DFT results

Compound; Case; Method; Remark; Result
Ni/Si-terminated NiSi(111) with adsorbed SiCH3; -; rev-vdW-DF2; -; "d_min(Si_ads-Si_surf) 2.38 Å; shortest Si–Ni bond length between adsorbate and surface 2.53 Å; length of the C–H bond in the adsorbed state 1.10 Å; length of the C–Si bond in the adsorbed state 1.89 Å"
Mo(CO)6 adsorbed on hydroxylated monoclinic HfO2(-111), with 2.3 terminal OH, 2.3 bridging OH and 2.3 H2O per nm²; coverage 0.76 per nm², intact; r2SCAN+rVV10; not checked against measurements; E_ad (negative values indicate attraction to the surface) -0.67 eV
glassy In2O3; "O atom (bonded to 4 In; 3.14 Å from the defect) at an O vacancy holding one H (charge +1; as H on metal; the missing O was bonded to 3 In; nearest metals In at 2.0 Å, In at 2.2 Å, In at 2.5 Å, In at 3.2 Å and In at 3.7 Å)"; LAK on r2SCAN geometries; "such values missed their lab check; a learned potential made the glass"; ¹⁷O NMR quadrupolar coupling parameter C_Q -1.92 MHz
amorphous Si3N4 with 4.3 NH2 and 4.3 NH per nm²; reaction NH2* + Si(OH)(OtBu)3 → C12H27O4Si* + NH3 (Si(OH)(OtBu)3 = tris(tert-butoxy)(hydroxy)silane), 1.16 nm² cell; optB88-vdW//r2SCAN+rVV10; "r2SCAN+rVV10 missed its lab check on barriers; a lower path may exist; crowded by its periodic images; its edge-sharing tetrahedra may be unusually reactive; one patch of a glass that a learned potential made; the slab has a lower form"; "energy barrier with respect to the adsorbed state 1.12 eV; E_TS − E(separated reactants) -0.56 eV"